Simulation summary

Calculations on a Σ5(310) Mo grain boundary with S at interstitial sites 1 and 3 with r²SCAN (our DFT code, on a learned potential's structure, coarse mesh) yield a grain boundary segregation energy per defect of -2.41 eV.
With r²SCAN, we obtain for the Ru (20-21) GB + C interstitial (site #3) an excess volume ΔV/A of 0.286 Å and a RA of 0.546 fΩ m².
Calculations on the Si⁰–Si²⁺–O diffusion pathway for gallium at the interface between (110) silicon and SiO2 (model A, entry 40: Si–Si = 2.33 Å, Si–O–Si = 145°) with HSE yield a formation energy with respect to the atom in crystalline silicon of 2.34 eV, a reaction energy of the hop of -0.610 eV and a diffusion barrier of 0.2 eV.
Calculations on a Σ3(111) molybdenum grain boundary with carbon segregated to interstitial site 1 with LDA (VASP, on a learned potential's structure, mesh ang: 32) yield a grain boundary segregation energy per defect of -2.21 eV.
With the mean of r²SCAN and BEEF-vdW, we obtain for oxygen adsorbed on a Co bilayer on Ni(111) an oxygen adsorption energy (θ = 1/4 ML) of -2.57 eV and an energy of surface–subsurface layer interchange in the presence of chemisorbed O of 0.00 eV atom⁻¹.
With HSE06 (our DFT code, unrelaxed, k points: 2, spin orbit: False), we obtain for Sb_Si at the a-Mo0.33Si0.67/Si contact (plane 2, site 4, 4 Si neighbours, sample 2) a segregation energy ΔE_seg vs. bulk of -0.86 eV and a ΦBn shift of -0.509 eV.
Calculations on P for Si in the film (site 24, with 7 Ti and 2 Si as neighbours) at a contact of amorphous Ti0.50Si0.50 on Si, wide sample 6 with r²SCAN (our DFT code, unrelaxed, k points: 3) yield a segregation energy ΔE_seg vs. bulk of -1.02 eV and a ΦBn shift of -0.003 eV.
With the mean of r²SCAN and BEEF-vdW, we obtain for O* on strained Co(0001) (ε = -2%) an oxygen adsorption energy (θ = 1/4 ML) of -2.49 eV, a differential O adsorption energy from 1/4 to 1/2 ML of -1.52 eV, an energy of adsorption of additional oxygen from 1/2 up to 1 monolayer coverage of -0.59 eV, a Δφ(θ = 1/4 ML) of 0.78 eV, a perpendicular stretch frequency ν⊥ of O adatoms at 1/4 ML of 512 cm^-1 and an energy of surface–subsurface layer interchange in the presence of chemisorbed O of 0.00 eV atom⁻¹.
With LDA (VASP, on a learned potential's structure, mesh ang: 32), we obtain for a Σ = 5 (310) molybdenum grain boundary with boron segregated to the tight substitutional site a grain boundary segregation energy per defect of -3.88 eV.
With r²SCAN, we obtain for a (31-40) boundary between two Ru grains a γGB of 1.942 J/m², an excess volume ΔV/A of 0.315 Å and a RA of 0.714 fΩ m².
With r²SCAN (our DFT code, mesh ang: 32, transmission mesh ang: 130), we obtain for a Σ11(113) grain boundary in Co with B in hole 1 a RA of 0.578 fΩ m².
Calculations on a Σ13(320) Mo grain boundary with O substituted at the loose site and S at the tight site with r²SCAN yield an excess volume ΔV/A of 0.950 Å and a RA of 1.043 fΩ m².
Calculations on Ga_Si at the a-Ti0.50Si0.50/Si contact (plane 4, site 4, 4 Si neighbours, sample 9) with HSE06+SOC yield a segregation energy ΔE_seg vs. bulk of -1.23 eV and a ΦBn shift of 0.621 eV.
With r²SCAN, we obtain for a Σ3 twist (110) grain boundary in Cu with S in hole 1 a grain boundary segregation energy per defect of -0.71 eV, a γGB of 0.4 J/m², an excess volume ΔV/A of 0.841 Å and a RA of 0.537 fΩ m².
With HSE06 (VASP, on relaxed structures, arrangements: 3, mesh: 4), we obtain for the Si(0)-Si(III)-O hop of C at the interface between (110)-oriented silicon and SiO2 (structural model G, entry 17, 2.33 Å Si-Si bond, 136° Si-O-Si angle) a formation energy with respect to the atom in crystalline silicon of 0.64 eV.
With LDA (CP2K, on a learned potential's structure, mesh ang: 28, transmission mesh ang: 130), we obtain for a Σ5(210) grain boundary in Cu with a vacancy at the loose site in a 2-fold supercell a RA of 0.285 fΩ m².
With a tunnelling model on HSE06+SOC, we obtain for the In-doped a-Ti0.50(Si,Ge)0.50/Si0.5Ge0.5 contact stack (wide sample 4, dopant occupying Ge site 15 in the film, next to 5 Ti, 2 Ge and 2 Si) a log10(contact resistivity in ohm-cm²) of -8.81.
Calculations on O* on strained Zr(0001) (ε = -2%) with the mean of r²SCAN and BEEF-vdW yield an oxygen adsorption energy (θ = 1/4 ML) of -5.91 eV, a differential O adsorption energy from 1/4 to 1/2 ML of -5.75 eV, an energy of adsorption of additional oxygen from 1/2 up to 1 monolayer coverage of -5.07 eV and an energy of surface–subsurface layer interchange in the presence of chemisorbed O of 0.00 eV atom⁻¹.
Calculations on O* on strained Rh(111) (ε = -3.5%) with r²SCAN (our DFT code, four layers) yield an oxygen adsorption energy (θ = 1/4 ML) of -2.02 eV and a perpendicular stretch frequency ν⊥ of O adatoms at 1/4 ML of 529 cm^-1.
Calculations on B hopping along O-Si⁴⁺-O at a thick rough Si(001)/SiO2 interface, model C (around 34: Si-O-Si 150° and 149°) with charge +1 with HSE06 (CP2K, on relaxed structures, arrangements: 3, auxiliary basis: admm-tz2p) yield a reaction energy of the hop of -1.59 eV.
With kinetic Monte Carlo on BEEF-vdW (VASP), we obtain for O/Os(0001) after exposure to 1000 L of O2 at 250 K an O_ads coverage of 0.70 ML.
Calculations on H migration along the Si⁰-Si³⁺-O path at the Si(001)/SiO2 interface (model B, entry 54, Si-Si bond length 2.34 Å, Si-O-Si bond angle 153°) with r²SCAN (CP2K, relaxed, mesh: 3, mesh basis: TZV2P) yield a diffusion barrier of 1.22 eV.
With BEEF-vdW (VASP), we obtain for oxygen on Pt_ML/Ir(111) exposed to 30 L O2 at 200 K an adsorption energy E_ads of the final O adatoms of -0.55 eV and a mean ΔE_ads per adsorbed O atom of -0.47 eV.
Calculations on the AlCl insertion step at the H3Si–GeH3 bond with MP2 (PySCF) yield an insertion barrier ΔE‡ of 113.36 kJ mol⁻¹.